Relaxed structures from a DFT study of Fe on Si's site in SiGe (F-43m)

They can include metastable forms and reference structures, such as a clean host or a free molecule. Learned potentials proposed many of the starting structures, and made any amorphous part.

A periodic cell (FeGe128Si127, net moment 4 μB), relaxed in HSE06:
256
Lattice="-11.1025 11.1025 11.1025 11.1025 -11.1025 11.1025 11.1025 11.1025 -11.1025" pbc="T T T"
Si 9.714 9.715 -9.715
Ge 8.328 8.328 -8.326
Si 9.714 6.942 -6.935
Si 6.94 9.715 -6.94
Ge 5.553 8.325 -5.554
Ge 8.336 11.102 -5.559
Ge 5.554 13.877 -5.554
Ge 8.327 5.55 -5.55
Ge 13.879 5.571 -5.531
Ge 11.103 8.329 -5.548
Si 4.161 4.163 -4.163
Si 15.267 4.166 -4.161
Si 6.939 6.938 -4.163
Si 4.167 9.711 -4.165
Si 9.715 9.716 -4.163
Si 6.952 12.49 -4.176
Si 4.167 15.266 -4.166
Si 12.49 6.951 -4.15
Ge 2.774 2.775 -2.774
Ge 8.327 2.776 -2.775
Ge 13.878 2.775 -2.777
Ge 5.552 5.549 -2.776
Ge 11.102 5.551 -2.775
Ge 8.329 8.325 -2.776
Ge 5.572 11.101 -2.795
Ge 2.79 13.868 -2.78
Si 4.158 1.389 -1.382
Si 9.715 1.387 -1.389
Si 15.266 1.387 -1.389
Si 1.388 4.164 -1.387
Si 6.94 4.162 -1.387
Si 12.49 4.163 -1.388
Si 4.164 6.937 -1.39
Si 9.715 6.938 -1.387
Si 15.264 6.938 -1.387
Si 6.941 9.713 -1.39
Si 4.186 12.475 -1.406
Si 1.417 15.261 -1.383
Si 6.938 15.264 -1.385
Ge 2.774 11.104 -0.057
Ge 2.773 0 0.003
Ge 8.328 0.001 0
Ge 19.429 0 -0.001
Ge 0 2.777 0.001
Ge 5.551 2.776 0.001
Ge 11.103 2.775 -0.001
Ge 16.653 2.774 -0.001
Ge 13.876 5.55 0
Ge 2.775 5.553 0.001
Ge 8.326 5.551 0
Ge 0 8.332 0
Ge 5.549 8.328 -0.002
Ge 11.101 8.327 0.001
Ge 8.325 11.102 0.001
Ge 5.546 13.878 0.001
Ge 2.789 16.658 0.01
Ge 0.003 19.431 0.003
Si 4.163 -1.388 1.389
Si 9.72 -1.383 1.387
Si 15.267 -1.389 1.389
Si 1.388 1.388 1.389
Si 6.939 1.388 1.388
Si 12.491 1.387 1.387
Si 18.041 1.388 1.387
Si -1.388 4.164 1.388
Si 4.163 4.165 1.388
Si 9.715 4.163 1.388
Si 15.261 4.158 1.387
Si 1.386 6.941 1.386
Si 6.938 6.939 1.388
Si 12.489 6.939 1.388
Si 4.151 9.727 1.369
Si 9.713 9.714 1.388
Fe 1.403 12.475 1.404
Si 6.937 12.492 1.386
Si -1.385 15.263 1.417
Si 4.186 15.284 1.403
Si 1.39 18.042 1.39
Ge 2.778 -2.775 2.779
Ge 8.336 -2.768 2.776
Ge 13.878 -2.776 2.775
Ge 0.002 0 2.774
Ge 5.552 0 2.776
Ge 11.105 0.002 2.776
Ge 16.654 0 2.775
Ge -2.775 2.776 2.774
Ge 2.777 2.777 2.777
Ge 8.326 2.777 2.775
Ge 13.876 2.773 2.776
Ge 16.645 5.542 2.776
Ge 0 5.553 2.776
Ge 5.548 5.556 2.776
Ge 11.101 5.552 2.775
Ge 2.766 8.343 2.766
Ge 8.322 8.329 2.776
Ge -0.06 11.104 2.774
Ge 5.535 11.112 2.767
Ge 11.1 11.101 2.777
Ge -2.782 13.869 2.79
Ge 2.774 13.936 2.774
Ge 8.325 13.877 2.776
Ge 0.009 16.659 2.79
Si 4.167 -4.162 4.167
Si 9.715 -4.164 4.162
Si 15.265 -4.164 4.163
Si 1.388 -1.388 4.164
Si 6.94 -1.387 4.163
Si 12.491 -1.388 4.163
Si -1.383 1.389 4.159
Si 4.164 1.387 4.165
Si 9.714 1.388 4.163
Si 15.266 1.387 4.163
Si -4.163 4.162 4.162
Si 1.388 4.165 4.164
Si 6.938 4.165 4.164
Si 12.489 4.163 4.163
Si -1.39 6.937 4.164
Si 4.157 6.948 4.157
Si 9.713 6.939 4.164
Si 15.265 6.938 4.163
Si -4.166 9.711 4.167
Si 1.37 9.728 4.15
Si 6.93 9.721 4.157
Si -1.407 12.476 4.187
Si 4.151 12.509 4.151
Si 9.713 12.49 4.164
Si -4.167 15.266 4.167
Si 1.403 15.284 4.186
Ge 11.103 -2.779 5.549
Ge 8.328 -0.001 5.55
Ge 13.879 5.549 5.55
Ge 2.776 5.556 5.549
Ge -0.003 8.329 5.549
Ge 5.547 8.331 5.547
Ge 2.766 11.112 5.535
Ge 8.322 11.102 5.549
Ge 0 13.878 5.546
Ge 5.549 13.88 5.55
Ge 8.329 -5.551 5.553
Ge 5.553 -2.773 5.553
Ge 2.775 0.001 5.552
Ge 13.881 -0.003 5.551
Ge 0.001 2.776 5.551
Ge 5.552 2.777 5.553
Ge 11.105 2.772 5.55
Ge -2.776 5.549 5.553
Ge 8.327 5.551 5.554
Ge -5.554 8.325 5.553
Ge 11.1 8.325 5.553
Ge -2.796 11.101 5.572
Ge -5.554 13.877 5.555
Si 9.715 -6.94 6.94
Si 6.939 -4.164 6.94
Si 12.49 -4.177 6.927
Si 4.162 -1.387 6.94
Si 9.714 -1.392 6.936
Si 1.387 1.388 6.939
Si 6.939 1.381 6.94
Si 12.492 1.385 6.939
Si -1.388 4.163 6.94
Si 4.164 4.165 6.939
Si 9.72 4.157 6.943
Si -4.164 6.938 6.94
Si 1.387 6.94 6.938
Si 6.938 6.939 6.939
Si 12.496 6.938 6.94
Si -6.94 9.715 6.94
Si -1.39 9.714 6.941
Si 4.157 9.721 6.93
Si 9.713 9.714 6.939
Si 1.386 12.492 6.937
Si 6.938 12.49 6.939
Si -1.386 15.264 6.938
Si -4.177 12.491 6.953
Ge 8.326 -8.327 8.327
Ge 5.552 -5.551 8.329
Ge 11.102 -5.552 8.327
Ge 2.775 -2.768 8.336
Ge 8.327 -2.777 8.328
Ge 13.879 -2.796 8.307
Ge 0 0.001 8.328
Ge 5.549 -0.001 8.328
Ge 11.112 -0.014 8.322
Ge -2.776 2.776 8.327
Ge 2.775 2.777 8.326
Ge 8.328 2.773 8.328
Ge 11.104 5.549 8.329
Ge -5.551 5.55 8.328
Ge -0.001 5.552 8.327
Ge 5.553 5.551 8.327
Ge -8.326 8.328 8.329
Ge -2.776 8.326 8.329
Ge 2.776 8.329 8.322
Ge 8.327 8.324 8.328
Ge -5.56 11.102 8.336
Ge 0 11.103 8.326
Ge 5.548 11.102 8.322
Si 9.715 -9.715 9.715
Si 6.94 -6.94 9.716
Si 9.717 -4.162 9.717
Si 1.386 -1.383 9.72
Si 6.935 -1.392 9.714
Si 12.506 -1.411 9.697
Si -1.389 1.387 9.715
Si 4.162 1.388 9.715
Si 9.717 1.358 9.718
Si 1.387 4.163 9.715
Si 6.942 4.157 9.721
Si -6.936 6.942 9.715
Si -1.388 6.938 9.716
Si 4.163 6.939 9.714
Si 9.72 6.935 9.721
Si -9.716 9.715 9.715
Si -4.163 9.716 9.716
Si 1.388 9.714 9.714
Si 6.938 9.714 9.714
Ge 8.327 -5.552 11.102
Ge 5.548 -2.779 11.104
Ge 2.775 0.002 11.105
Ge 8.321 -0.014 11.112
Ge -0.002 2.775 11.103
Ge 5.549 2.773 11.106
Ge 11.064 2.811 11.068
Ge 8.328 5.55 11.105
Ge -2.776 5.551 11.102
Ge 2.775 5.552 11.102
Ge -5.548 8.329 11.104
Ge 0.001 8.327 11.102
Ge 5.552 8.326 11.101
Ge 2.777 11.101 11.101
Si 6.926 -4.177 12.49
Si 4.163 -1.388 12.491
Si 9.695 -1.411 12.505
Si 1.387 1.387 12.491
Si 6.938 1.385 12.493
Si -1.389 4.163 12.491
Si 4.162 4.163 12.49
Si 1.387 6.939 12.49
Si 6.939 6.938 12.497
Si -4.15 6.952 12.49
Ge 2.774 -2.777 13.878
Ge 8.307 -2.797 13.88
Ge 5.55 -0.003 13.881
Ge 2.775 2.773 13.876
Ge 0 5.55 13.877
Ge 5.549 5.55 13.88
Ge -5.531 5.571 13.88
Si 1.388 -1.389 15.267
Si 4.163 1.387 15.266
Si -4.162 4.166 15.267
Si 1.386 4.158 15.261
Ge 2.775 5.542 16.646
Ge 2.774 0 16.655
Ge -0.001 2.774 16.654
Si 1.387 1.388 18.042
Ge -0.001 0 19.429

A periodic cell (FeGe128Si127, charge -1, net moment 5 μB), relaxed in HSE06:
256
Lattice="-11.1025 11.1025 11.1025 11.1025 -11.1025 11.1025 11.1025 11.1025 -11.1025" pbc="T T T"
Ge 8.327 8.325 -8.327
Si 6.94 9.714 -6.94
Si 12.491 9.712 -6.939
Si 6.937 15.265 -6.938
Ge 5.551 8.327 -5.551
Ge 11.101 8.325 -5.552
Ge 8.333 11.103 -5.558
Ge 13.873 5.562 -5.54
Ge 5.55 13.878 -5.549
Si 15.267 4.165 -4.165
Si 6.94 6.937 -4.165
Si 12.491 6.948 -4.155
Si 4.165 9.713 -4.162
Si 9.715 9.714 -4.165
Si 6.947 12.488 -4.172
Si 4.158 15.261 -4.157
Ge 2.775 2.777 -2.775
Ge 8.327 2.776 -2.778
Ge 5.551 5.551 -2.776
Ge 11.102 5.55 -2.778
Ge 8.327 8.327 -2.776
Ge 5.562 11.107 -2.786
Ge 2.772 13.875 -2.763
Ge 8.324 13.878 -2.775
Ge 5.548 16.651 -2.773
Ge 2.775 19.427 -2.775
Si 4.159 1.388 -1.383
Si 15.265 1.389 -1.39
Si 1.388 4.166 -1.387
Si 6.94 4.162 -1.389
Si 12.491 4.163 -1.39
Si 4.165 6.94 -1.389
Si 9.715 6.937 -1.389
Si 1.407 9.71 -1.392
Si 6.937 9.713 -1.389
Si 4.167 12.47 -1.392
Si 9.711 12.489 -1.387
Si 6.932 15.261 -1.383
Si 4.158 18.035 -1.383
Si 1.386 20.815 -1.387
Ge 2.773 -0.002 0.002
Ge 8.327 0 -0.001
Ge 13.876 0.002 -0.002
Ge 19.429 -0.001 0
Ge 0.002 2.777 0.002
Ge 5.551 2.776 0.001
Ge 11.104 2.773 -0.002
Ge 16.653 2.775 -0.001
Ge 8.333 5.544 0.001
Ge 2.775 5.556 0.001
Ge 13.877 5.551 -0.001
Ge 0.002 8.34 0.003
Ge 5.562 8.315 0.005
Ge 11.101 8.327 0
Ge 2.79 11.087 -0.014
Ge 8.322 11.103 0.001
Ge 5.538 13.876 0.002
Ge 2.772 16.641 0.002
Ge 0 19.425 0
Si 4.162 -1.39 1.389
Si 9.718 -1.384 1.388
Si 15.261 -1.384 1.388
Si 1.387 1.388 1.388
Si 6.939 1.388 1.388
Si 12.49 1.388 1.388
Si 18.041 1.388 1.388
Si -1.388 4.166 1.389
Si 4.162 4.166 1.387
Si 9.719 4.159 1.388
Si 15.261 4.159 1.388
Si 1.387 6.946 1.388
Si 6.948 6.93 1.386
Si 12.49 6.939 1.388
Si -1.393 9.71 1.408
Si 4.168 9.709 1.368
Si 9.712 9.715 1.387
Fe 1.386 12.491 1.387
Si 6.931 12.49 1.388
Si 4.167 15.271 1.407
Si 1.387 18.035 1.388
Si -1.388 20.815 1.387
Ge 8.333 -2.77 2.775
Ge 13.877 -2.775 2.777
Ge 0.001 -0.002 2.774
Ge 5.55 -0.001 2.775
Ge 11.104 0.002 2.778
Ge 16.653 0 2.777
Ge -2.776 2.776 2.775
Ge 2.773 2.777 2.774
Ge 8.327 2.775 2.777
Ge 13.876 2.773 2.777
Ge 16.647 5.545 2.776
Ge 0 5.555 2.776
Ge 5.55 5.553 2.776
Ge 11.103 5.551 2.777
Ge 2.773 8.339 2.774
Ge 8.324 8.327 2.776
Ge -0.015 11.087 2.792
Ge 5.538 11.105 2.773
Ge -2.764 13.876 2.773
Ge 2.79 13.893 2.791
Ge 8.322 13.877 2.775
Ge 0.002 16.641 2.773
Ge 2.774 19.425 2.775
Si 4.164 -4.165 4.165
Si 9.715 -4.162 4.165
Si 6.94 -1.387 4.165
Si 12.491 -1.387 4.166
Si -1.384 1.388 4.159
Si 4.159 1.387 4.159
Si 9.715 1.388 4.166
Si 15.265 1.387 4.166
Si 1.386 4.166 4.163
Si 6.937 4.164 4.163
Si 12.489 4.163 4.166
Si -1.39 6.941 4.166
Si 4.158 6.945 4.159
Si 9.713 6.941 4.162
Si 15.264 6.937 4.165
Si -4.163 9.713 4.166
Si 1.367 9.709 4.169
Si 6.932 9.719 4.158
Si -1.394 12.47 4.169
Si 4.168 12.51 4.169
Si 9.712 12.491 4.163
Si -4.158 15.261 4.159
Si 1.407 15.27 4.168
Si -1.383 18.035 4.158
Ge 5.544 2.775 5.545
Ge 5.548 8.329 5.549
Ge 11.102 8.333 5.545
Ge 2.773 11.105 5.539
Ge 0.001 13.876 5.539
Ge -2.774 16.652 5.549
Ge 8.327 -5.551 5.552
Ge 5.551 -2.776 5.552
Ge 11.102 -2.775 5.554
Ge 2.775 -0.001 5.551
Ge 8.327 -0.001 5.554
Ge 13.877 0 5.556
Ge 0 2.776 5.551
Ge 11.102 2.775 5.556
Ge -2.777 5.551 5.552
Ge 2.775 5.553 5.551
Ge 8.326 5.551 5.551
Ge 13.878 5.55 5.554
Ge -5.552 8.326 5.552
Ge 0.004 8.315 5.563
Ge -2.788 11.107 5.563
Ge 8.324 11.102 5.55
Ge -5.55 13.878 5.551
Ge 5.562 13.874 5.563
Si 9.715 -6.938 6.941
Si 6.941 -4.162 6.941
Si 12.492 -4.172 6.931
Si 4.164 -1.387 6.941
Si 9.719 -1.383 6.946
Si 1.387 1.388 6.939
Si 6.929 1.389 6.93
Si 12.49 1.387 6.946
Si -1.39 4.162 6.941
Si 4.162 4.164 6.938
Si 9.712 4.165 6.941
Si -4.166 6.937 6.941
Si 1.386 6.93 6.948
Si 6.936 6.941 6.937
Si 12.488 6.948 6.93
Si -6.941 9.713 6.941
Si -1.39 9.713 6.938
Si 4.158 9.72 6.933
Si 9.713 9.716 6.937
Si -4.173 12.489 6.948
Si 1.387 12.49 6.932
Si 6.947 12.492 6.948
Si -6.938 15.265 6.938
Si -1.383 15.261 6.933
Ge 8.333 -8.327 8.333
Ge 5.551 -5.551 8.327
Ge 11.102 -5.549 8.328
Ge 2.775 -2.77 8.333
Ge 8.329 -2.774 8.33
Ge 13.873 -2.787 8.316
Ge -0.002 0 8.327
Ge 5.553 -0.001 8.328
Ge 11.104 0.002 8.34
Ge 2.776 2.775 8.327
Ge 8.315 2.771 8.316
Ge 0 5.545 8.334
Ge 5.55 5.551 8.327
Ge 11.106 5.563 8.315
Ge -2.777 8.326 8.328
Ge 2.775 8.328 8.325
Ge 8.326 8.327 8.327
Ge -5.558 11.103 8.334
Ge 0 11.103 8.323
Ge 5.55 11.102 8.325
Ge 2.775 13.878 8.323
Si 9.718 -9.715 9.719
Si 6.941 -6.938 9.716
Si 4.164 -4.162 9.716
Si 9.72 -4.157 9.72
Si 1.387 -1.384 9.719
Si 6.945 -1.383 9.72
Si 4.165 1.388 9.716
Si 9.709 1.408 9.71
Si 1.387 4.159 9.719
Si 6.94 4.165 9.713
Si 12.47 4.169 9.709
Si -1.39 6.937 9.716
Si 4.161 6.941 9.714
Si 9.712 6.937 9.713
Si -4.166 9.713 9.716
Si 1.386 9.715 9.713
Si 6.937 9.716 9.714
Si -1.388 12.489 9.712
Ge 8.327 -5.549 11.103
Ge 5.553 -2.775 11.103
Ge 2.777 0.002 11.105
Ge 8.339 0.002 11.105
Ge -0.003 2.773 11.105
Ge 5.555 2.775 11.103
Ge 11.086 2.792 11.087
Ge -2.779 5.55 11.102
Ge 2.776 5.551 11.103
Ge 8.314 5.563 11.107
Ge -5.553 8.325 11.102
Ge 0 8.327 11.102
Ge 5.544 8.333 11.103
Si 6.93 -4.172 12.492
Si 4.165 -1.387 12.491
Si 1.387 1.388 12.491
Si 6.945 1.388 12.491
Si -1.391 4.163 12.492
Si 4.165 4.163 12.49
Si 9.708 4.169 12.47
Si -4.155 6.948 12.492
Si 1.387 6.939 12.491
Si 6.929 6.948 12.489
Ge 2.776 -2.775 13.878
Ge 8.315 -2.787 13.874
Ge -0.002 0.002 13.876
Ge 5.555 0 13.878
Ge 2.777 2.773 13.877
Ge -5.541 5.562 13.874
Ge -0.002 5.551 13.878
Ge 5.553 5.55 13.879
Si 1.387 -1.384 15.262
Si 4.165 1.387 15.266
Si -4.166 4.165 15.268
Si 1.387 4.159 15.262
Si 4.164 6.937 15.265
Ge 2.775 5.545 16.648
Ge 2.776 0 16.654
Ge -0.002 2.775 16.654
Si 1.387 1.388 18.042
Ge 0 -0.001 19.43

A periodic cell (FeGe128Si127, charge -2, net moment 4 μB), relaxed in HSE06:
256
Lattice="-11.1025 11.1025 11.1025 11.1025 -11.1025 11.1025 11.1025 11.1025 -11.1025" pbc="T T T"
Si 6.941 9.712 -6.94
Si 12.491 9.709 -6.94
Si 6.935 15.264 -6.936
Ge 5.55 8.327 -5.55
Ge 11.101 8.321 -5.554
Ge 8.337 11.103 -5.562
Ge 13.867 5.561 -5.541
Ge 5.549 13.879 -5.545
Si 6.942 6.935 -4.167
Si 12.494 6.949 -4.153
Si 4.166 9.713 -4.158
Si 9.717 9.711 -4.167
Si 6.954 12.486 -4.177
Si 4.153 15.255 -4.149
Ge 2.774 2.778 -2.774
Ge 11.101 5.548 -2.781
Ge 5.55 5.552 -2.775
Ge 8.328 8.326 -2.776
Ge 5.57 11.111 -2.791
Ge 8.323 13.879 -2.774
Ge 5.547 16.649 -2.771
Ge 2.775 19.423 -2.772
Ge 2.773 13.872 -2.748
Si 4.155 1.388 -1.379
Si 1.389 4.169 -1.385
Si 6.941 4.162 -1.39
Si 12.491 4.162 -1.393
Si 4.166 6.944 -1.389
Si 9.717 6.935 -1.391
Si 1.422 9.719 -1.383
Si 6.937 9.711 -1.391
Si 4.171 12.451 -1.391
Si 9.71 12.489 -1.387
Si 6.928 15.257 -1.378
Si 4.153 18.028 -1.377
Si 1.385 20.812 -1.385
Ge 2.771 -0.003 0.005
Ge 8.326 0.001 -0.001
Ge 13.874 0.004 -0.003
Ge 19.429 -0.002 0.001
Ge 0.002 2.779 0.005
Ge 5.55 2.778 0.001
Ge 11.105 2.772 -0.003
Ge 16.652 2.775 -0.001
Ge 8.337 5.54 0.001
Ge 13.876 5.55 -0.001
Ge 2.774 5.561 0.002
Ge 5.57 8.311 0.01
Ge 11.1 8.327 0.001
Ge 0.001 8.354 0.007
Ge 2.787 11.1 -0.002
Ge 8.319 11.103 0.001
Ge 5.529 13.875 0.004
Ge 2.773 16.627 0.007
Ge 0 19.42 0.002
Si 4.171 9.711 1.349
Si 9.721 -1.38 1.389
Si 15.257 -1.38 1.388
Si 1.387 1.388 1.388
Si 6.938 1.388 1.388
Si 12.489 1.388 1.388
Si 18.041 1.388 1.388
Si -1.388 4.169 1.39
Si 4.162 4.169 1.387
Si 9.721 4.156 1.388
Si 15.257 4.156 1.389
Si 6.954 6.925 1.384
Si 12.489 6.938 1.388
Si 1.387 6.955 1.388
Si -1.398 9.712 1.428
Si 9.71 9.715 1.387
Fe 1.387 12.491 1.389
Si 6.926 12.49 1.388
Si 4.171 15.27 1.428
Si 1.387 18.026 1.388
Si -1.388 20.812 1.387
Ge 8.337 -2.764 2.776
Ge 13.876 -2.774 2.778
Ge 0.002 -0.003 2.772
Ge 5.55 -0.002 2.776
Ge 11.105 0.004 2.78
Ge 16.652 0.001 2.778
Ge -2.776 2.778 2.776
Ge 2.771 2.779 2.772
Ge 8.326 2.775 2.778
Ge 13.874 2.772 2.78
Ge 11.102 5.55 2.778
Ge 16.641 5.54 2.776
Ge 0 5.561 2.775
Ge 5.549 5.557 2.777
Ge 8.323 8.328 2.777
Ge 2.773 8.354 2.77
Ge -0.013 11.1 2.779
Ge 5.529 11.106 2.773
Ge -2.756 13.875 2.773
Ge 2.787 13.881 2.779
Ge 8.319 13.877 2.776
Ge 0.001 16.627 2.77
Ge -2.776 19.424 2.777
Ge 2.774 19.42 2.775
Si 9.717 -4.159 4.167
Si 6.941 -1.386 4.167
Si 12.491 -1.386 4.17
Si -1.381 1.388 4.156
Si 4.155 1.388 4.156
Si 9.714 1.39 4.17
Si 15.264 1.386 4.169
Si 1.385 4.169 4.162
Si 6.935 4.166 4.162
Si 12.487 4.162 4.17
Si -1.393 6.944 4.166
Si 9.712 6.942 4.163
Si 15.262 6.935 4.167
Si 4.153 6.952 4.153
Si -4.164 9.711 4.168
Si 1.352 9.719 4.16
Si 6.928 9.724 4.155
Si -1.398 12.451 4.167
Si 4.171 12.53 4.168
Si 9.71 12.492 4.164
Si -4.155 15.257 4.155
Si 1.422 15.262 4.16
Si -1.379 18.028 4.153
Si 4.166 18.036 4.166
Ge 5.539 2.775 5.541
Ge 2.775 5.557 5.549
Ge 5.547 8.331 5.547
Ge 11.103 8.335 5.544
Ge 2.773 11.109 5.525
Ge 0.001 13.871 5.525
Ge -2.773 16.649 5.547
Ge 8.328 -5.55 5.553
Ge 5.55 -2.776 5.552
Ge 11.101 -2.773 5.558
Ge 2.774 -0.002 5.55
Ge 8.327 0 5.557
Ge 13.876 0.001 5.562
Ge 0 2.778 5.55
Ge 11.102 2.774 5.562
Ge 13.877 5.548 5.558
Ge -2.777 5.552 5.552
Ge 8.326 5.551 5.552
Ge -5.554 8.326 5.553
Ge 0.009 8.317 5.561
Ge -2.796 11.111 5.568
Ge 8.323 11.102 5.551
Ge -5.549 13.879 5.551
Ge 5.57 13.869 5.568
Si 9.717 -6.936 6.944
Si 6.942 -4.16 6.944
Si 12.494 -4.173 6.93
Si 4.164 -1.386 6.942
Si 1.387 1.388 6.939
Si 6.922 1.392 6.925
Si -1.391 4.162 6.942
Si 4.159 4.167 6.935
Si 9.71 4.166 6.945
Si -4.169 6.935 6.944
Si 1.382 6.929 6.949
Si 6.934 6.943 6.936
Si 12.484 6.949 6.93
Si -6.943 9.711 6.944
Si -1.393 9.713 6.935
Si 4.153 9.725 6.926
Si 9.712 9.716 6.937
Si 1.387 12.49 6.924
Si -6.938 15.265 6.937
Si -1.379 15.255 6.926
Si 4.166 15.268 6.935
Si 9.723 -1.377 6.953
Si 12.489 1.388 6.955
Si -4.181 12.486 6.954
Si 6.954 12.495 6.954
Ge 8.337 -8.327 8.339
Ge 5.55 -5.551 8.327
Ge 11.101 -5.545 8.33
Ge 2.773 -2.768 8.335
Ge 8.329 -2.771 8.332
Ge 13.867 -2.785 8.318
Ge -0.002 0 8.327
Ge 5.553 -0.001 8.328
Ge 2.776 2.776 8.327
Ge 8.306 2.767 8.311
Ge 0 5.544 8.335
Ge 5.548 5.552 8.326
Ge 11.111 5.561 8.318
Ge -2.777 8.327 8.327
Ge 2.775 8.33 8.322
Ge 8.326 8.326 8.328
Ge -5.564 11.103 8.339
Ge 0 11.104 8.318
Ge 5.549 11.102 8.322
Ge 11.102 11.1 8.329
Ge -2.776 13.879 8.322
Ge 2.774 13.877 8.318
Ge 11.103 0.007 8.354
Si 9.721 -9.714 9.723
Si 6.941 -6.936 9.717
Si 4.164 -4.161 9.717
Si 9.723 -4.15 9.726
Si 1.387 -1.382 9.721
Si 6.948 -1.379 9.725
Si 4.166 1.39 9.716
Si 9.705 1.427 9.712
Si 1.386 4.158 9.721
Si 6.939 4.167 9.711
Si 12.454 4.159 9.719
Si -1.391 6.937 9.717
Si 4.159 6.944 9.712
Si 9.71 6.934 9.713
Si -4.168 9.712 9.717
Si 1.385 9.717 9.71
Si 6.935 9.717 9.713
Si -1.388 12.489 9.71
Si 4.162 12.492 9.71
Ge 8.327 -5.546 11.103
Ge 5.553 -2.775 11.102
Ge 2.777 0.003 11.106
Ge 8.347 0.003 11.107
Ge -0.003 2.773 11.106
Ge 5.557 2.775 11.104
Ge 11.089 2.778 11.1
Ge -2.78 5.551 11.102
Ge 2.776 5.552 11.103
Ge 8.306 5.568 11.112
Ge -5.553 8.322 11.103
Ge 0 8.328 11.101
Ge 5.539 8.338 11.104
Si 6.922 -4.178 12.495
Si 4.166 -1.387 12.493
Si 1.387 1.388 12.491
Si 6.949 1.388 12.491
Si -1.392 4.163 12.493
Si 4.166 4.163 12.489
Si 9.705 4.167 12.452
Si 1.387 6.94 12.491
Si -4.149 6.954 12.495
Si 6.922 6.954 12.487
Si -6.941 9.709 12.493
Ge 2.776 -2.776 13.879
Ge 8.306 -2.792 13.87
Ge -0.003 0.003 13.876
Ge 5.557 0.001 13.878
Ge 2.777 2.773 13.876
Ge -5.533 5.568 13.87
Ge -0.002 5.552 13.879
Ge 5.553 5.55 13.88
Si 1.386 -1.382 15.261
Si 4.166 1.386 15.266
Si -4.165 4.167 15.271
Si 1.387 4.158 15.261
Si 4.164 6.937 15.265
Ge 2.773 5.543 16.647
Ge 2.776 0 16.655
Ge -0.002 2.776 16.655
Si 1.387 1.388 18.043
